| compound | symmetry | method | volume per atom [Å^3/atom] |
|---|---|---|---|
| Cs6Tl2Pb3Sn4 | P1 | r2SCAN meta-GGA | 51 |